First-principles data

GaAl$_{3}$P$_{4}$ (P$\bar{4}$3m), point defect Re$_{\mathrm{Ga}}$, ordered alloy, under the most favorable growth conditions for the defect, Δμ_Re = -0.13 eV and Δμ_Ga = -0.39 eV relative to the elemental phases
functional: r²SCAN with HSE06 band edges
remark: not checked against measurements
E$_{f}$(q = +3, E$_{F}$ = E$_{VBM}$): 2.17 eV
E$_{f}$(q = +2, E$_{F}$ = E$_{VBM}$): 1.49 eV
E$_{f}$(q = +1, E$_{F}$ = E$_{VBM}$): 1.89 eV
E$_{f}$(q = 0, E$_{F}$ = E$_{VBM}$): 2.83 eV
E$_{f}$(q = -1, E$_{F}$ = E$_{VBM}$): 4.99 eV
E$_{f}$(q = -2, E$_{F}$ = E$_{VBM}$): 7.77 eV

anosovite-type tritantalum pentanitride, point defect Ir$_{\mathrm{Ta}}$, occupying 8f with 6 N neighbours averaging 2.09 Å, Ir at -0.44 eV and Ta at -1.68 eV relative to the elemental phases
functional: r²SCAN with HSE06 band edges
remark: not checked against measurements
E$_{f}$(q = +5, E$_{F}$ = E$_{VBM}$): 2.25 eV
E$_{f}$(q = +4, E$_{F}$ = E$_{VBM}$): 2.75 eV
E$_{f}$(q = +3, E$_{F}$ = E$_{VBM}$): 3.44 eV
E$_{f}$(q = +2, E$_{F}$ = E$_{VBM}$): 4.25 eV
E$_{f}$(q = +1, E$_{F}$ = E$_{VBM}$): 4.97 eV
E$_{f}$(q = 0, E$_{F}$ = E$_{VBM}$): 5.90 eV

cubic scandium sesquioxide (Ia$\bar{3}$), point defect La$_{\mathrm{Sc}}$, at the 8a Wyckoff position, CN = 6 (O), d$_{avg}$ = 2.12 Å, growth conditions most favourable for incorporation, Δμ(La) = -7.85 eV, Δμ(Sc) = -8.01 eV, zero = pure element
functional: r²SCAN with HSE06 band edges
remark: not checked against measurements
E$_{f}$(q = +2, E$_{F}$ = E$_{VBM}$): 0.66 eV

Si2ON2 (Cmc21), interstitial P, with the pure elements as reservoirs
functional: HSE06
remark: a lower state may be missing; not checked against measurements
E$_{f}$(q = +3, E$_{F}$ = E$_{VBM}$): 0.03 eV

cubic boron monophosphide, point defect Ag$_{\mathrm{i}}$, dopant-favourable growth limit, μ_Ag − μ_Ag(elemental) = 0 eV
functional: r²SCAN with HSE06 band edges + a hydrogenic model with r²SCAN's band mass
remark: a lower state may be missing; not checked against measurements
E$_{f}$(q = 0, E$_{F}$ = E$_{VBM}$): 8.95 eV

MgZnO$_{2}$ (Pmc2$_{1}$), point defect Ba$_{\mathrm{Zn}}$, ordered alloy, under the most favorable growth conditions for the defect, Δμ_Ba = -4.66 eV and Δμ_Zn = -2.18 eV relative to the elemental phases
functional: r²SCAN with HSE06 band edges
remark: the host itself is unstable; the chemical potentials are unsure; not converged with the cell's size; not checked against measurements
E$_{f}$(q = 0, E$_{F}$ = E$_{VBM}$): 1.96 eV
ΔH$_{f}$ (E$_{F}$ = E$_{VBM}$ + E$_{g}$/2): 1.96 eV

Al$_{7}$BN$_{8}$ (Cm), point defect Fe$_{\mathrm{B}}$, ordered alloy, under the most favorable growth conditions for the defect, Δμ_Fe = 0 eV and Δμ_B = -1.72 eV relative to the elemental phases
functional: r²SCAN with HSE06 band edges
remark: the host itself is unstable; the chemical potentials are unsure; the defect may not keep this charge in a larger cell; an unsure finite-size correction; not checked against measurements
E$_{f}$(q = +3, E$_{F}$ = E$_{VBM}$): -1.65 eV

Ge4Se3S (P-1), P on Ge's site, an ordered alloy, on the 2i site with 1 S + 2 Se neighbours at a mean 2.53 Å, in the growth that favours it most, with chemical potentials relative to the elements of -0.09 eV for P and 0 eV for Ge
functional: r²SCAN+rVV10 with HSE06 band edges
remark: not checked against measurements
E$_{f}$(q = +1, E$_{F}$ = E$_{VBM}$): 0.52 eV
E$_{f}$(q = -1, E$_{F}$ = E$_{VBM}$): 2.22 eV
ΔH$_{f}$ (E$_{F}$ = E$_{VBM}$ + E$_{g}$/2): 1.25 eV